Calculated properties

α-cristobalite SiO2(101) with 4.9 single silanols per nm², reaction O-Sn(iPr)(NMe2)2* + H2O → O-Sn(iPr)(NMe2)(OH)* + HNMe2 (co-reactant's ligand exchange; following O-H* + Sn(iPr)(NMe2)3 → O-Sn(iPr)(NMe2)2* + HNMe2; the grafted Sn is bonded to one O of the surface), 1.63 nm² cell | RPBE//r2SCAN+rVV10 (remark: r2SCAN+rVV10 missed its lab check on barriers) | ΔE‡ relative to the adsorbed reactants: 0.28 eV | transition-state energy relative to the separated reactants: -0.05 eV | Ea,rev (from adsorbed products): 0.29 eV | overall kinetic barrier (largest E_later − E_earlier over all pairs of states, counting desorption): 0.28 eV